Simulation summary

When MnW2B2 (P4/mbm) is calculated with MACE-MPA-0 (machine-learned potential), the ΔE_f is -0.42 eV/atom.
We ran PBE+D3(BJ)-ATM on InGaSSe (P3m1) and found that its ΔE_f is -0.56 eV/atom.
When Hf3Co3Ge2Si (P-62m) is calculated with PBE (remark: doubtful: it includes the strain energy of another functional's geometry), the ΔE_f is -0.67 eV/atom.
When CaBGeC (P4/nmm) is calculated with PBEsol, the ΔE_f is 0.24 eV/atom.
When Sn5SSe9 (P3m1) is calculated with PET-OMAD-S (machine-learned potential) (remark: doubtful: it includes the strain energy of another functional's geometry), the ΔE_f is -0.35 eV/atom.
We ran PBE on NaGaO2 (Pna21) and found that its ΔE_f is -1.85 eV/atom.
We ran LDA on CoAu2PtSi4 (Pm) and found that its ΔE_f is -0.29 eV/atom.
When TaSnSe4 (P-6m2) is calculated with rVV10, the ΔE_f is -0.35 eV/atom.
When TiPtS4 (P2/m) is calculated with MACE-MPA-0 (machine-learned potential) (remark: doubtful: it includes the strain energy of another functional's geometry), the ΔE_f is -0.70 eV/atom.
We ran PBE on W3Ti (Ama2) and found that its ΔE_f is 0.05 eV/atom.
We ran PBE+D3(BJ) on CaLi4N2 (I41/amd) (remark: doubtful: it includes the strain energy of another functional's geometry) and found that its ΔE_f is -0.63 eV/atom.
When MnGdCsSe3 (Cmcm) is calculated with PBE+U, the ΔE_f is -1.58 eV/atom.
We ran r²SCAN+SOC on Bi2AlGa (P3m1) and found that its ΔE_f is 0.04 eV/atom.
When MgZnO2 (R-3m) is calculated with MACE-MPA-0 (machine-learned potential), the ΔE_f is -2.13 eV/atom.
We ran PBEsol on VZr2CN2 (P3m1) (remark: doubtful: it includes the strain energy of another functional's geometry) and found that its ΔE_f is -1.36 eV/atom.
We ran PET-OMat-S (machine-learned potential) on MnFeCo3Ni3 (R-3m) and found that its ΔE_f is -0.03 eV/atom.